Calculated properties

When Sc<sub>2</sub>Br<sub>3</sub> in #12 is calculated with vdW-DF3-opt2, the mean atomic volume is 27.4 Å^3/atom.